First-principles data

VASP (PBEsol with hybrid band edges) predicts that ZnTe grown at 1000 °C and anion share 0.1 with P and S doping concentrations of 10^18.8 and 10^17.5 cm⁻³ (remark: in holes, at the solubility limit) has a log₁₀ of the upper limit on doping in cm⁻³ of 19.42.
VASP (PBEsol with hybrid band edges) gives SnS, doped with 10^17 cm⁻³ Ag, grown at 300 °C with anion share 1 (remark: in holes, at the solubility limit) a log₁₀ of the upper limit on doping in cm⁻³ of 18.47.
VASP (PBEsol with hybrid band edges) predicts that beryllium-doped GaSe with a dopant concentration of 10^16.5 cm⁻³, grown at 900 °C and anion share 1 (remark: in holes, at the solubility limit) has a log₁₀ of the upper limit on doping in cm⁻³ of 13.59.
Our DFT code (r2SCAN) gives beryllium-doped GaAs with a dopant concentration of 10^20.58 cm⁻³, grown at 900 °C and anion share 0.6 (remark: in holes, at the solubility limit) a log₁₀ of the upper limit on doping in cm⁻³ of 20.77.
VASP (PBEsol) predicts that Si, doped with 10^18.5 cm⁻³ Al, grown at 1200 °C (remark: in holes, at the solubility limit) has a log₁₀ of the upper limit on doping in cm⁻³ of 19.68.
VASP (PBEsol with hybrid band edges) predicts that GaAs:Cd,Se with 23% AlAs ([Cd] = 10^18.65 cm⁻³, [Se] = 10^16.5 cm⁻³, growth temperature 400 °C, anion share 0.42) (remark: in holes, at the solubility limit) has a log₁₀ of the upper limit on doping in cm⁻³ of 15.87.
VASP (PBEsol with hybrid band edges) gives Ge, doped with 10^20 cm⁻³ Ga, grown at 900 °C (remark: in holes, at the solubility limit) a log₁₀ of the upper limit on doping in cm⁻³ of 20.67.
Our DFT code (r2SCAN) gives sodium-doped SnSe with a dopant concentration of 10^19.08 cm⁻³, grown at 310 °C and anion share 1 (remark: in holes, at the solubility limit) a log₁₀ of the upper limit on doping in cm⁻³ of 19.96.
VASP (PBEsol) gives aluminum-doped 4H-SiC with a doping concentration of 10^19.95 cm⁻³, grown at 2200 °C, an anion share of 0.5 and a hydrogen pressure of 10^−1 bar (remark: hydrogen from H2 or its compound with the anion, whichever gives it the lower chemical potential; in holes, at the solubility limit) a log₁₀ of the upper limit on doping in cm⁻³ of 20.63.
Our DFT code (r2SCAN) gives SnS, doped with 10^18.5 cm⁻³ Li, grown at 350 °C with anion share 1 and 10^−2 bar of hydrogen, annealed at 250 °C (remark: hydrogen from H2 or its compound with the anion, whichever gives it the lower chemical potential; in holes, at the solubility limit) a log₁₀ of the upper limit on doping in cm⁻³ of 20.27.
VASP (PBEsol with hybrid band edges) predicts that beryllium-doped GaP with a dopant concentration of 10^17 cm⁻³, grown at 900 °C with anion share 0 and a hydrogen partial pressure of 10^0 bar (remark: in holes, at the solubility limit) has a log₁₀ of the upper limit on doping in cm⁻³ of 18.79.
VASP (PBEsol with hybrid band edges) predicts that diamond (C), doped with 10^18.5 cm⁻³ B, grown at 1100 °C (remark: in holes, at the solubility limit) has a log₁₀ of the upper limit on doping in cm⁻³ of 15.86.
VASP (PBEsol with hybrid band edges) predicts that germanium (dopant: beryllium, concentration: 10^17 atoms/cm³, growth temperature: 900 °C) (remark: in holes, at the solubility limit) has a log₁₀ of the upper limit on doping in cm⁻³ of 19.61.
VASP (PBEsol with hybrid band edges) predicts that niobium-doped MoS2 with a dopant concentration of 10^20.7 cm⁻³, grown at 1100 °C and anion share 0.7 (remark: in holes, at the solubility limit) has a log₁₀ of the upper limit on doping in cm⁻³ of 19.98.
VASP (PBEsol with hybrid band edges) predicts that MoS2, doped with 10^17.85 cm⁻³ P, grown at 635 °C with anion share 0.65 (remark: in holes, at the solubility limit) has a log₁₀ of the upper limit on doping in cm⁻³ of 15.82.
Our DFT code (r2SCAN) predicts that GaP doped to 10^17.1 cm⁻³ with zinc, grown at 1000 °C in 10^−2 bar of hydrogen with the anion chemical potential a fraction 0.55 of the way from the anion-poor to the anion-rich limit, and subsequently annealed at 500 °C (remark: in holes, at the solubility limit) has a log₁₀ of the upper limit on doping in cm⁻³ of 20.37.
HSE (33% exact exchange) defect energies in mass action gives zinc-doped GaSb with a dopant concentration of 10^19 cm⁻³, grown at 700 °C and anion share 1 (remark: in holes, at the solubility limit) a log₁₀ of the upper limit on doping in cm⁻³ of 20.47.
VASP (PBEsol with hybrid band edges) predicts that 350 °C-annealed GaSb with an AlSb content of 40% and zinc doping of 10^18 cm⁻³ (growth conditions: 520 °C, anion share 0.5, 10^−3 bar hydrogen) (remark: in holes, at the solubility limit) has a log₁₀ of the upper limit on doping in cm⁻³ of 19.78.
VASP (PBEsol with hybrid band edges) predicts that tantalum-doped WS2 with a dopant concentration of 10^19 cm⁻³, grown at 900 °C and anion share 0.5 (remark: in holes, at the solubility limit) has a log₁₀ of the upper limit on doping in cm⁻³ of 19.92.
VASP (PBEsol with hybrid band edges) gives Ge with 15% Si, doped with 10^19.8 cm⁻³ Ga, grown at 575 °C (remark: in holes, at the solubility limit) a log₁₀ of the upper limit on doping in cm⁻³ of 20.20.
HSE (25% exact exchange in Si, 33% in Ge) defect energies in mass action gives Ga- and Sn-doped GeSi (35% Si, [Ga] = 10^20.12 cm⁻³, [Sn] = 10^20 cm⁻³) grown at 750 °C (remark: in holes, at the solubility limit) a log₁₀ of the upper limit on doping in cm⁻³ of 20.27.
HSE (25% exact exchange, 33% in cubic BN) defect energies in mass action predicts that BAs, doped with 10^18.72 cm⁻³ Be, grown at 900 °C with anion share 0.33 (remark: in holes, at the solubility limit) has a log₁₀ of the upper limit on doping in cm⁻³ of 19.04.
Our DFT code (r2SCAN) gives ZnTe with 35% CdTe, doped with 10^17 cm⁻³ As, grown at 900 °C with anion share 0 (remark: in holes, at the solubility limit) a log₁₀ of the upper limit on doping in cm⁻³ of 20.10.
HSE (33% exact exchange) defect energies in mass action predicts that arsenic-doped CdTe with a dopant concentration of 10^17.6 cm⁻³, grown at 500 °C and anion share 0.1 (remark: in holes, at the solubility limit) has a log₁₀ of the upper limit on doping in cm⁻³ of 17.10.